Computed values

When NaCl (Fm-3m) is measured, the electron affinity is 0.5 eV. HSE06 gives the (100) surface of rock-salt NaCl (space group Fm-3m) (NaCl termination above NaCl, from the bulk band edges) an electron affinity of 1.01 eV.